[PBEsol0] C8H4Cl2N2 in #15, at 2 GPa: calculated lowest direct band-gap energy E_dir = 4.096 eV
[MS-PBEl] NbW3Mo in Fmm2, at 8 GPa: average DOS within approximately ±0.2 eV of the Fermi level = 0.430 states/eV per atom